DFT results

Task: estimate the PET-OMAD-S (machine-learned potential) result for MgRhZn (Amm2) ((100) biaxial strain, ε = +1%) (remark: without LO-TO splitting).
Answer: highest Γ-point phonon frequency 328 cm-1

Task: estimate the DFT-PBEsol result for Ti₂NiAu (P4mm) (+2.4% equibiaxial strain in (100), other strain components zero) (remark: without LO-TO splitting).
Answer: highest Γ-point phonon frequency 278 cm-1

Q: What does DFT (LDA) give for Ca₄AsSbO (I4mm) ((100) biaxial strain, ε = +0.8%) (remark: without LO-TO splitting)?
A: The highest Γ-point phonon frequency is 408 cm-1.

Q: What does PET-OMAD-S (machine-learned potential) give for Ba₂MgCd₃Ge₄ (C222) (+1% equibiaxial strain in (001), other strain components zero) (remark: without LO-TO splitting)?
A: The highest Γ-point phonon frequency is 225 cm-1.

Q: What does DFT-PBEsol give for Be₂LiGaSe₄ (I-42m) (remark: without LO-TO splitting)?
A: The highest Γ-point phonon frequency is 517 cm-1.

Task: estimate the HSE12s result for PdGe2 (Pnnm) (remark: without LO-TO splitting).
Answer: highest Γ-point phonon frequency 243 cm-1

Q: What does DFT-PBEsol give for FePt2Ni (P4/mmm) (-0.5% biaxial strain in the (001) plane) (remark: without LO-TO splitting)?
A: The highest Γ-point phonon frequency is 236 cm-1.

Task: estimate the DFT-r2SCAN result for HfZrN₂O (I4mm) (at 12 GPa) (remark: without LO-TO splitting).
Answer: highest Γ-point phonon frequency 868 cm-1

Q: What does DFT-r2SCAN give for Y₂Pt₂In (Immm) (remark: without LO-TO splitting)?
A: The highest Γ-point phonon frequency is 180 cm-1.

Q: What does DFT-r2SCAN give for Sr₄SbBiO (I4mm) (remark: without LO-TO splitting)?
A: The highest Γ-point phonon frequency is 283 cm-1.

Task: estimate the DFT-r2SCAN result for LaY₃Pd₄O₁₀ (Pm) ((001) biaxial strain, ε = -2.4%) (remark: without LO-TO splitting).
Answer: highest Γ-point phonon frequency 639 cm-1

Q: What does SG4 give for TiIrCoGe (I-4m2) (-1% strain applied along the [001] axis) (remark: without LO-TO splitting)?
A: The highest Γ-point phonon frequency is 296 cm-1.